Calculated properties

## Cu (Fm-3m), cleavage through a sheet of Al on Cu sites in the (100) plane, 3.92 Al per nm² or 1 per 4 primitive cells of the plane, neutral cell, cut between atomic planes 1.79 Å apart
RPBE on rescaled r2SCAN geometries results
remark: not checked against measurements
relaxed cleavage energy (sum over both faces): 2.52 J/m2

## surface reaction NiCl<sub>2</sub>* → NiCl* + Cl* on nickel-terminated δ-Ni<sub>2</sub>Si(100) (axes b < a < c) precovered with 5.7 iodine atoms/nm², supercell area of 1.05 nm²
RPBE//rev-vdW-DF2 results
remark: this method puts whole depositions too far uphill; it may split as it lands
ΔE<sub>rxn</sub> (species adsorbed separately): -0.06 eV

## HF<sub>2</sub>⁻ attack on a Si(OH)<sub>2</sub>F-OSi(OH)<sub>3</sub> cluster representing SiO<sub>2</sub> with Si–O bond rupture in aqueous medium, extra explicit waters: 2, etchant: 1 M, mechanism: associative
r2SCAN-D4/SMD//B3LYP-D4 results
remark: this method missed its lab check
Gibbs free energy barrier at 25 °C (largest rise from the reactants or any preceding minimum): 41.7 kJ/mol
log10 of the Eyring rate constant per bond (s⁻¹) at 25 °C and 1 M etchant: 5.5

## missing oxygen atom near the interface of o-HfO<sub>2</sub>(100) on a-Al<sub>2</sub>O<sub>3</sub>, interface 2, 5.8 Å deep in orthorhombic HfO<sub>2</sub>, Hf coordination 3
DFT-HSE06 results
remark: one site in one model; this method missed its lab check
isotropic HFCC (177Hf) of the atom with the largest spin population, charge state +1: 187.8 MHz

## amorphous GaZnO_x (Ga/Zn = 2/1), O atom (of a hydroxyl; neighbours Ga at 2.00 Å (which has 5 O), Ga at 2.14 Å (5 O), Zn at 2.15 Å (4 O); H at 0.976 Å; 0.98 Å from the defect) at interstitial H (charge -1; as a hydroxyl; nearest metals Ga at 2.5 Å, Zn at 2.6 Å, Ga at 2.7 Å, Zn at 2.7 Å and Zn at 2.9 Å)
HSE06 ΔSCF on r2SCAN geometries results
remark: a learned potential made the glass; metals trap two of the electrons; includes a lasting rearrangement of the glass; without the cell's charged background, about 0.2 eV higher per unit of positive charge
ΔE<sub>B</sub>(O 1s) with respect to the pristine-film O average: 0.44 eV

## hexagonal ruthenium (Ru) (P6_3/mmc), F-N complex (off-center substitutional F at the Ru site, interstitial N), 96-site supercell, 4.24 Å apart, sharing 1 host neighbour, F beside 5 Ru, N beside 5 Ru
DFT-r2SCAN results
change in total relaxation volume on association of the two defects: -2.3 Å3
largest displacement among the host lattice atoms: 0.66 Å
QTAIM atomic charge q(F): -0.72 e
closest F-Ru contact: 2.38 Å
off-centre shift of fluorine relative to its lattice site: 0.48 Å
QTAIM atomic charge q(N): -1.01 e

## gaseous Ru(C2H5)Cl3
ωB97M-V//ωB97X-D3(BJ) results
remark: a ground state's spin is unsure
ΔE(singlet → triplet): 4.6 kJ/mol

## monoclinic ZrO<sub>2</sub> (P2<sub>1</sub>/c, monoclinic), oxygen–hafnium defect pair (O<sub>i</sub>–Hf<sub>Zr</sub>), charge +2, atom: O with 2 O at 1.47 to 1.50 Å and 2 Zr at 2.29 to 2.60 Å, part of the defect
PBEsol ΔSCF on r2SCAN geometries results
remark: such values missed their lab check; less sure, as charge may have moved towards the hole
O 1s core-level binding energy shift relative to the average over O sites in the perfect crystal: 5.32 eV

## B_Si near the SiO<sub>2</sub>/Si<sub>3</sub>N<sub>4</sub> interface, z = 0.8 Å into a-SiO<sub>2</sub> (z = 0 at interface 2), bonding neighbors: 1 N, 3 O
HISS results
remark: one site in one model; the same calculation in HSE06 missed its lab check
0/-1 trap level above the valence band edge of amorphous Si<sub>3</sub>N<sub>4</sub>: 0.78 eV

## amorphous GaZnO_x (Ga/Zn = 1/1), O atom (bonded to 2 Ga and 1 Zn at 1.81 to 2.00 Å), quenched sample no. 4, free of defects
HSE06 on r2SCAN geometries results
remark: such values missed their lab check; a learned potential made the glass
oxygen-17 quadrupolar coupling C_Q: 5.36 MHz

## HfO<sub>2</sub> on SiO<sub>2</sub>/Si(001), Si atom (bonded to 1 O at 1.69 Å and 3 Si at 2.34 to 2.54 Å; 1.3 Å from the defect's centre; 0.5 Å into the Si from the Si/SiO2 interface at the channel's lower face) at an O vacancy (charge 0; 0.2 Å into the Si from the Si/SiO2 interface at the channel's lower face) in a stack
DFT-HSE06 results
remark: one small model of the interface
IAO-derived net atomic charge q(Si) in the ground state: 0.52 e

## Ge on Zr's site in amorphous Ni50Zr50, mean over sites
RPBE on r2SCAN geometries results
remark: the same calculation in r2SCAN missed its lab check; a learned potential made the glass; some hops differ from the host atom's; only 1 site gave a value; sites were chosen for an easy hop of the host's atom
relative activation energy for vacancy hopping vs Zr (barrier difference less binding): -0.01 eV

## a Si dangling bond (backed by three N) with added O near the interface of Si3N4 on the polar faces of GaN, 1.0 Å into the amorphous Si3N4 from interface 2, the N face, (000-1), of GaN against Si3N4
DFT-r2SCAN results
remark: one site in one model; the site was built around H, so may be tight; a lower structure may be missing; the passivant also bonds to other atoms; not checked against measurements
defect passivation energy with a reservoir of O<sub>2</sub> molecules and a mid-gap Fermi level in GaN (negative for an exothermic reaction): -2.57 eV
passivation reaction energy (negative if exothermic) from H2O, releasing H2 (Fermi level at mid-gap of GaN): -0.09 eV

## c-Si, tellurium–boron defect pair (Te<sub>Si</sub>–B<sub>Si</sub>), charge 0, spin 1/2, about Cs symmetry, nucleus: B with 3 Si at 2.07 Å and 1 Te at 2.40 Å, part of the defect, 4.24 Å from the atom with the most spin
DFT-HSE06 results
remark: the cell is far too small for this state; sensitive to the k-mesh; in a test radical the isotropic part was over 25% off the all-electron value
isotropic ¹¹B hyperfine coupling constant: 2.24 MHz
b(¹¹B) (A∥ = a + 2b): 2.50 MHz

## inward diffusion of S at the Al-terminated γ-TiAl(110) surface, indices of the four-atom cell, 1.5 S atoms/nm², from its most stable site up to 2.15 Å deep to that 2.15 to 5 Å deep
rev-vdW-DF2 + harmonic transition-state theory results
remark: not checked against measurements; metastable, as a structure with a displaced host atom lies lower
log₁₀(k/s⁻¹) at 200 °C: -11.6
log₁₀(k/s⁻¹) at 300 °C: -7.3
log₁₀(k/s⁻¹) at 400 °C: -4.3

## amorphous InZnO_x (In/Zn = 1/2), O atom (bonded to 1 In and 3 Zn; 3.67 Å from the defect) at an O vacancy holding one H (charge +1; as H on metal; the missing O was bonded to 1 In and 3 Zn; nearest metals Zn at 1.9 Å, Zn at 1.9 Å, In at 2.4 Å, Zn at 2.8 Å and In at 3.0 Å)
LAK on r2SCAN geometries results
remark: such values missed their lab check; a learned potential made the glass; includes a lasting rearrangement of the glass
oxygen-17 quadrupolar coupling C_Q: 2.19 MHz